{"formula": "PbSnSSe", "sg": "R3m, rhombohedral", "case": "point defect V(Sn) (q = 0) (next to 6 Se), 32-atom cell, from the pure elements", "xc": "hybrid DFT (HSE06)", "remark": "doubtful: it includes the strain energy of another functional's geometry", "E_f [eV]": 0.78}
{"formula": "Ga₈As₇Sb", "sg": "P3m1, trigonal", "case": "point defect Asᵢ (q = 0), 48-atom cell, from the pure elements", "xc": "hybrid DFT (HSE06)", "E_f [eV]": 3.06}
{"formula": "intermetallic TiTaCo₂Al₄", "sg": "Pmm2, orthorhombic", "case": "point defect Nb(Ta), 1 in 4", "xc": "AM05", "remark": "doubtful: it includes the strain energy of another functional's geometry", "ΔE_sub [eV]": -0.25}
{"formula": "GaO", "sg": "P41212", "case": "(001) surface, 6.7 Å film", "xc": "WC", "work function [eV]": 5.55}
{"formula": "NiPS(1 0 0) surface", "sg": "Pca2₁, orthorhombic", "case": "10.9 Å film", "xc": "DFT (LDA)", "average DOS within approximately ±0.2 eV of the Fermi level [states/eV per atom]": 0.484}
{"formula": "strontium yttrium copper oxide Sr₂YCu₃O₆", "sg": "P4/mmm, tetragonal", "xc": "DFT (r2SCAN)", "a-axis length [angstrom]": 3.780, "c [angstrom]": 11.51, "calculated density [g/cm³]": 5.561, "average nearest-neighbor distance ⟨d_NN⟩ [angstrom]": 2.050, "minimum atomic pair distance r_min [angstrom]": 1.795}
{"formula": "intermetallic SrAu₂ZnGa", "sg": "I4̄m2, tetragonal", "case": "point defect In(Ga), 1 in 5", "xc": "r2SCAN+SOC", "average DOS within approximately ±0.4 eV of the Fermi level [states/eV per atom]": 0.429}
{"formula": "Ge₈SSe₇", "sg": "Pm, monoclinic", "case": "point defect As(Se) (site 3 of 5), 1 in 14", "xc": "rVV10", "calculated largest E_g near the Fermi energy [eV]": 0.657, "calculated highest occupied to lowest unoccupied eigenvalue gap [eV]": 0.000}
{"formula": "Cd₄SeTe₃", "sg": "Pc, monoclinic", "case": "point defect S(Te) (site 2 of 3), 1 in 12", "xc": "DFT (PBEsol)", "ΔE_sub [eV]": -0.42}
{"formula": "InAlBSb₃", "sg": "Cm, monoclinic", "xc": "WC", "average DOS within approximately ±0.4 eV of the Fermi level [states/eV per atom]": 0.080}
{"formula": "GaB₄P₄Sb", "sg": "I4̄, tetragonal", "case": "point defect Hᵢ (q = 0), 30-atom cell, from the pure elements", "xc": "hybrid DFT (HSE06)", "remark": "doubtful: it includes the strain energy of another functional's geometry", "E_f [eV]": 2.12}
{"formula": "tantalum aluminum oxide Ta₂AlO₆", "sg": "P4₂/mnm, tetragonal", "case": "(1 0 0) surface, 9.3 Å film", "xc": "DFT (r2SCAN)", "IP [eV]": 4.96}
{"formula": "silver tin bismuth telluride Ag₂SnBiTe₄", "sg": "P2/m, monoclinic", "case": "point defect Sb(Bi), 1 in 4", "xc": "DFT (r2SCAN)", "ΔE_sub [eV]": 0.28}
{"formula": "iridium platinum cobalt silicide IrPtCo₆Si₄", "sg": "Pm, monoclinic", "xc": "DFT (r2SCAN)", "remark": "doubtful: it includes the strain energy of another functional's geometry", "mixing energy relative to IrCo₃Si₂ and PtCo₃Si₂ in the Pmc21 structure [meV per atom]": 1.485}
{"formula": "tantalum selenide TaSe₄", "sg": "P4/mcc, tetragonal", "xc": "hybrid DFT (HSE06)", "calculated band gap [eV]": 0.00}
{"formula": "Sn₃Ge₅Si₄", "sg": "Pm, monoclinic", "case": "point defect B(Si) (next to 3 Ge and 1 Si), 25% B", "xc": "DFT (r2SCAN)", "a-axis length [angstrom]": 6.949, "cell parameter along the b axis [angstrom]": 3.958, "c [angstrom]": 10.05, "doped-site bond distance d_avg, averaged over the 4 nearest neighbours [angstrom]": 2.197, "lattice volume change on a per-atom basis [%]": -6.395}
{"formula": "intermetallic AgCu₃Zn₄", "sg": "P4/mmm, tetragonal", "case": "point defect Ag(Cu) (q = 0) (site 2 of 3), 32-atom cell, from the pure elements", "xc": "DFT (LDA)", "remark": "doubtful: it includes the strain energy of another functional's geometry", "E_f [eV]": -0.23}
{"formula": "Pb₄SnSe₄Te(0 1 0) surface", "sg": "Cm, monoclinic", "case": "4.3 Å film", "xc": "hybrid DFT (HSE06)", "IP [eV]": 4.97}
{"formula": "Al₃NiTe₄Br₄", "sg": "P1, triclinic", "xc": "r2SCAN+D3(BJ)", "remark": "doubtful: it includes the strain energy of another functional's geometry", "enthalpy of formation [eV/atom]": -0.75}
{"formula": "gold indium bismuth antimonide Au₉In₃Bi₂Sb", "sg": "R3, rhombohedral", "xc": "SevenNet-l3i5 (machine-learned potential)", "remark": "doubtful: the cell and its end members may not have kept one structure", "mixing energy relative to Au₃InBi and Au₃InSb in the P3m1 structure [meV per atom]": -2.665}
{"formula": "W", "sg": "Pm3̄n, cubic", "case": "point defect Mo(W) (12-fold site), 1 in 32", "xc": "DFT (r2SCAN)", "average DOS within approximately ±0.4 eV of the Fermi level [states/eV per atom]": 0.381}
{"formula": "calcium palladium arsenide Ca₃Pd₂As₄", "sg": "C2/m, monoclinic", "case": "point defect V(Ca) (q = 0) (site 1 of 2), 36-atom cell, from the pure elements", "xc": "rev-vdW-DF2", "remark": "doubtful: it includes the strain energy of another functional's geometry", "E_f [eV]": 3.34}
{"formula": "Cu3AgGa2Al2Te8", "sg": "C2", "xc": "PET-OMAD-S (machine-learned potential)", "polycrystalline shear wave velocity [km/s]": 1.876, "Debye temperature (elastic) [K]": 206.9}
{"formula": "mercury zinc telluride Hg₃Zn₅Te₈", "sg": "Cm, monoclinic", "case": "point defect V(Hg) (q = 0) (site 2 of 2), 32-atom cell, from the pure elements", "xc": "r2SCAN+SOC", "remark": "doubtful: it includes the strain energy of another functional's geometry", "E_f [eV]": 1.47}
{"formula": "La₄Fe₂AlGaC₂", "sg": "I4/mmm, tetragonal", "xc": "MACE-MPA-0 (machine-learned potential)", "remark": "doubtful: the cell and its end members may not have kept one structure", "mixing energy relative to La₂FeGaC and La₂FeAlC in the P4/mmm structure [meV per atom]": 0.977}
{"formula": "strontium zirconium tin oxide Sr₂ZrSnO₆", "sg": "P2₁/c, monoclinic", "case": "(0 1 0) surface, 5.8 Å film", "xc": "r2SCAN+D3(BJ)-ATM", "electron affinity (EA) [eV]": 1.83}
{"formula": "UOSe", "sg": "P4/nmm", "case": "neutral U vacancy, 24-atom cell", "xc": "hybrid DFT (HSE06)", "remark": "doubtful", "average DOS within approximately ±0.4 eV of the Fermi level [states/eV per atom]": 0.271, "DOS spin polarization near E_F [%]": 68.19}
{"formula": "GeO", "case": "point defect Al(Ge) in a sheet, 6.25% Al", "xc": "DFT (PBEsol)", "net μ_spin per cell [μB]": 1, "maximum spin magnetic moment on a single atom [μB]": 0.087}
{"formula": "sodium silver manganese telluride NaAgMnTe₂", "sg": "P3m1, trigonal", "xc": "r2SCAN+rVV10", "net μ_spin per cell [μB]": 30, "maximum spin magnetic moment on a single atom [μB]": 4.561}
{"formula": "silver cadmium aluminum telluride AgCdAlTe₃", "sg": "Cm, monoclinic", "xc": "hybrid DFT (HSE06)", "a-axis length [angstrom]": 14.93, "cell parameter along the b axis [angstrom]": 4.455, "c [angstrom]": 6.479, "calculated density [g/cm³]": 5.389, "average nearest-neighbor distance ⟨d_NN⟩ [angstrom]": 2.676, "cell angle beta (conventional cell) [°]": 115.7}
{"formula": "niobium selenide Nb₅Se₄", "sg": "I4/m, tetragonal", "xc": "DFT (PBEsol)", "volume per atom [A^3/atom]": 18.4}
{"formula": "GaAlP2", "sg": "Pmm2", "case": "neutral Al-on-Ga antisite (site 2 of 2), 48-atom cell, from the pure elements", "xc": "r2SCAN+rVV10", "E_f [eV]": -0.42}